DFT results

chalcopyrite As2MgSi [I-42d] / DFT (r2SCAN) / density 3.60 g/cm³ / energy above competing phases -21 meV/atom / cohesive energy 3.45 eV/atom
HgCd3Te4 [P-43m] / r2SCAN+rVV10 / density 6.28 g/cm³ / energy above competing phases 4 meV/atom / cohesive energy 2.27 eV/atom
Br9Nb2S4Tl5 [Immm] / r2SCAN+rVV10 / density 5.96 g/cm³ / energy above competing phases 4 meV/atom / cohesive energy 3.53 eV/atom
Pt11S24Si [R-3] / rev-vdW-DF2 / density 7.34 g/cm³ / energy above competing phases 4 meV/atom
ruarsite (AsRuS) [P21/c] / r2SCAN+rVV10 / density 7.15 g/cm³ / energy above competing phases -17 meV/atom / cohesive energy 4.90 eV/atom; vs measured: density = 7.08 g/cm³ (ruarsite)
PoTi [P63/mmc], without spin polarization / DFT (r2SCAN) / density 9.05 g/cm³ / cohesive energy 3.65 eV/atom / states at Fermi level 0.76 per eV per atom
MnZn5 [Cmmm] / DFT (r2SCAN) / density 7.57 g/cm³ / energy above competing phases 8 meV/atom / cohesive energy 1.82 eV/atom / states at Fermi level 0.30 per eV per atom
Zr3CdO [Cmcm] / DFT (r2SCAN) / density 7.33 g/cm³ / energy above competing phases 29 meV/atom / cohesive energy 5.41 eV/atom / states at Fermi level 0.56 per eV per atom